First-principles data

compound	system	functional	remark	(0/-2) charge transition level above the VBM of amorphous InGa₃Zn₂O₈ [eV]
interstitial O near the interface of amorphous Al2O3 on amorphous InGa3Zn2O8	1.2 Å into the amorphous Al2O3 from interface 2, bonded to 1 Ga + 1 O + 1 Zn at charge +2, bonded to 2 Al + 1 Zn at charge -2	TASK	one site in one model; includes a wider rearrangement of the stack; not converged with the cell's size; the same calculation in HSE06 missed its lab check	1.26